Simulation summary

compound  space group  system  functional  result
Sr₅Ga₂Sn  I4/mcm, no. 140  119Sn Mössbauer resonance  r2SCAN  chemical isomer shift of tin relative to SnO₂ or CaSnO₃ 1.87 mm/s; Sn quadrupole splitting -0.03 mm/s; EFG Vzz (Sn) 0.33 ×10²¹ V/m²; tin electric field gradient (EFG) asymmetry parameter 0.00
LaRu2Ga2C  P4/mmm  -  r2SCAN  imaginary part of the interband dielectric function at 3 eV 9.8; imaginary part of the interband dielectric function at 5 eV 8.7
CrPt₂Cu  P4/mmm, no. 123  -  r2SCAN  real part of the dielectric function at 633 nm -6.3; imaginary part of the relative permittivity at 633 nm 30
MgPaPuO₆  P-31c, no. 163  -  r2SCAN  E_f -3.28 eV atom⁻¹
ScZnGa₅  P4/mmm, no. 123  -  r2SCAN  hyperbolic bandwidth 0.00 eV; average imaginary part of the interband relative permittivity (800–2500 nm) 61
RbVO(SO₄)₂  P2₁2₁2₁, no. 19  -  r2SCAN with spin–orbit coupling  spin-orbit-induced spin splitting in the valence band 0.00 meV; energy separation of the spin-split conduction bands 0.00 meV
RaSr₂Mn₂Si₄O₁₄  C2, no. 5  -  r2SCAN+U  energy above the hull (EAH) 0.0 meV atom⁻¹; crystal density 4.71 g cm⁻³; DFT+SOC formation energy -3.033 eV atom⁻¹
La2Cu4AlSn3  P-4m2  -  r2SCAN  EFG Vzz (La) 5.34 ×10²¹ V/m²; lanthanum electric field gradient (EFG) asymmetry parameter 0.58; unsigned quadrupole coupling constant (QCC) of La 26.6 MHz; frequency of the uppermost La NQR line 5.50 MHz; EFG Vzz (Al) -2.53 ×10²¹ V/m²; aluminum electric field gradient (EFG) asymmetry parameter 0.00
Pb₃CuO₄  Cmcm, no. 63  -  r2SCAN+rVV10  energy above the hull (EAH) 79 meV atom⁻¹; E_coh 4.18 eV atom⁻¹; crystal density 7.70 g cm⁻³; DFT+SOC formation energy -0.988 eV atom⁻¹
C₁₂H₁₂Na₂O₁₄Rb₂  P-1, no. 2  -  r2SCAN+rVV10  density of states effective mass for electrons 12 mₑ; effective density of states for electrons at T = 300 K 1e+21 cm⁻³; CB1–CB2 separation 0.04 eV; hole effective mass 2.9 mₑ; hole density-of-states effective mass 11 mₑ; effective valence band density of states (300 K) 9.7e+20 cm⁻³
Rb2LaGaO4  I-4  -  HSE06  computed electronic band gap 4.50 eV
Ca₂Ni₄PtGe₃  P-4m2, no. 115  -  r2SCAN  number of electrons in occupied 4p states per Ge atom 3.3; band center ε_4p − EF of occupied Ge states -3.44 eV
W₂CrMn₃  R-3m, no. 166  -  r2SCAN  bare intraband plasma frequency ħω_p 3.77 eV; lowest bulk plasmon energy 22.62 eV; solar absorptance of an opaque sample 40 %; light transmittance τv of a 10 nm layer 13 %; hyperbolic bandwidth 0.00 eV; average imaginary part of the interband relative permittivity (800–2500 nm) 42
In₂SeS₂  I4₁md, no. 109  -  HSE06  computed electronic band gap 2.70 eV
AlPNCl₅  P-1, no. 2  -  r2SCAN+rVV10  E_f -1.26 eV atom⁻¹
Tl₂MgSnS₄  I-42m, no. 121  -  r2SCAN+rVV10  E_f -0.78 eV atom⁻¹
CsLaMnTe₃  Cmcm, no. 63  -  r2SCAN+rVV10  E_f -1.38 eV atom⁻¹
ordered LaIr₂In₀.₅Ga₁.₅  P-4m2, no. 115  -  r2SCAN  La 5d projected DOS at the Fermi level (states/eV per La atom) 0.41; La 4f projected DOS at the Fermi level (states/eV per La atom) 0.062; Ir 5d projected DOS at the Fermi level (states/eV per Ir atom) 0.32; In 5s projected DOS at the Fermi level (states/eV per In atom) 0.062; In 5p projected DOS at the Fermi level (states/eV per In atom) 0.35; Ga 4s projected DOS at the Fermi level (states/eV per Ga atom) 0.056
V4O7F5  P1  -  r2SCAN+U  energy above the hull (EAH) 41 meV atom⁻¹; crystal density 3.48 g cm⁻³
Ca₂RuRh₃Si₄  P-4m2, no. 115  -  r2SCAN  real part of the dielectric function at 633 nm 1.2; imaginary part of the relative permittivity at 633 nm 16
WRh3Pt  P-1  -  r2SCAN  imaginary part of the interband dielectric function at 3 eV 24; imaginary part of the interband dielectric function at 5 eV 7.6
Zn₃PAt₃  Pm, no. 6  -  r2SCAN+rVV10  number of electrons in occupied 3d states per Zn atom 10; centre of gravity of the occupied Zn 3d states with respect to the top of the valence band -6.71 eV; number of electrons in occupied 3p states per P atom 4.6; centre of gravity of the occupied P 3p states with respect to the top of the valence band -2.16 eV; number of electrons in occupied 6p states per At atom 5.5; centre of gravity of the occupied At 6p states with respect to the top of the valence band -2.25 eV
LiBaInF₆  P-31c, no. 163  -  HSE06  computed smallest direct gap 7.74 eV; computed energy gap including spin-orbit interaction 7.73 eV
Na₂LiCeCl₆  P2₁/c, no. 14  -  r2SCAN+U  computed electronic band gap 2.16 eV